{"compound": "monoclinic Bi2BrI5", "space_group": "Cm, monoclinic", "system": "2D sheet, 4 layers", "method": "PBE+D3(BJ)", "mean nearest-neighbour (NN) spacing [Å]": 3.022, "thickness between the outermost atoms [Å]": 24.37, "mean interlayer distance [Å]": 6.889}